SnIrS4 in P2/m by r²SCAN+D3(BJ)-ATM → electronic density of states near the Fermi level (within about 0.2 eV) 0.455 states/eV per atom
ZnRu4Ta3 in R-3m, in the V3Ru4Zn lattice by r²SCAN → elastic stiffness constant C33 695.9 GPa, elastic stiffness constant C44 156.0 GPa, ν_VRH 0.330, longitudinal wave velocity of the polycrystalline aggregate 6.492 km s⁻¹, polycrystalline shear wave velocity 3.268 km s⁻¹, Debye temperature from elastic wave velocities 460.9 K
ZrTi2S3Se3 in Cm, on the lattice of Hf2ZrS3Se3 by HSE06+D3(BJ) → calculated E_g 0.91 eV
cytosine monohydrate (C4H7N3O2) by LDA (remark: doubtful: it includes the strain energy of another functional's geometry) → ΔH_f -0.40 eV/atom
CuV3Ti2 in R-3m by HSEsol → electronic density of states near the Fermi level (within about 0.2 eV) 0.801 states/eV per atom, VRH shear modulus G 75.90 GPa, polycrystalline Young's modulus (Hill) 199.4 GPa, elastic stiffness constant C11 265.6 GPa, elastic stiffness constant C12 145.8 GPa, elastic stiffness constant C13 111.8 GPa
Cu4Ti3 in I4/mmm, +0.75% axial strain in the [110] direction by PET-OMat-S (machine-learned potential) → energy difference ΔE with respect to the unstrained lattice 0.437 meV per atom, longitudinal stress in uniaxial tension (+) or compression (−) 1.401 GPa
Al2In3BP6 in P3m1 by WC → calculated E_g 0.00 eV
C6H6S6 in P21/c, at 1.5 GPa by rVV10 → average electron effective mass 1.33 m0
ZnMg2BN3 in I4/mmm by LDA → ΔH_f -1.01 eV/atom
ZnFe2CrN in P4/mmm by GGA-PBEsol (remark: doubtful) → bulk modulus B_0 206 GPa
AuFe4GeC2 in P-6m2 by GGA-PBEsol → calculated E_g 0.00 eV
GaAg2Zr in Fm-3m by MACE-MPA-0 (machine-learned potential) → ΔH_f -0.12 eV/atom
Al3Fe2RhTa3 in P-62m by HSE → ΔH_f -0.22 eV/atom
HgZn3Pt4Zr8 in Immm by r²SCAN → lattice constant a 6.373 Å, lattice parameter b 7.981 Å, lattice parameter c 11.74 Å, mass density 10.60 g/cc, mean NN distance 2.863 Å, minimum first-shell distance around Pt 2.849 Å
elpasolite YbNaCs2Cl6, ε_biax = +1.2% in the (001) plane by HSE (remark: 4f levels left out) → calculated smallest direct gap 6.710 eV, energy difference ΔE with respect to the unstrained lattice 0.813 meV per atom, ⟨σ_∥⟩ (tension positive) 0.448 GPa
PtLa2O4 in I4/mmm by HSE (remark: doubtful) → calculated smallest direct gap 1.656 eV
Co7Mn in Fm-3m, ε_biax = +1% in the (110) plane by GGA-PBEsol → mass density 9.096 g/cc, mean NN distance 2.447 Å, minimum first-shell distance around Mn 2.447 Å, maximum first-shell bond length around manganese 2.483 Å, relative change in the (110) interplanar spacing -0.481 %
Au2TlPO4 in I-42m by SevenNet-0 (machine-learned potential) → mean atomic volume 15.8 Å³ per atom
SnHfTeS3, free-standing 2D crystal by r²SCAN → electronic density of states near the Fermi level (within about 0.2 eV) 0.159 states/eV per atom
8H-SiC in P63mc, -1.6% biaxial strain in the (11-20) plane by CHGNet 0.3.0 (machine-learned potential) → energy difference ΔE with respect to the unstrained lattice 4.191 meV per atom, ⟨σ_∥⟩ (tension positive) -4.128 GPa
chalcopyrite AgInSe2 in I-42d, -0.5% biaxial strain in the (110) plane by r²SCAN → calculated smallest direct gap 0.377 eV; vs lab value: unstrained AgInSe2 (chalcopyrite, I-42d): band gap = 1.24 eV
Co5Hf in Cmmm by r²SCAN → mass density 10.72 g/cc, mean NN distance 2.451 Å, lattice constant a 3.589 Å, lattice parameter b 11.13 Å, lattice parameter c 3.669 Å, mean Co-site bond distance (CN = 12) 2.575 Å
NiRhF6 in P-31c by GGA-PBEsol → total magnetic moment per atom 0.37 μ_B/atom
Sc3AlGaN5 in Imm2 by GGA-PBEsol → average electron effective mass 0.32 m0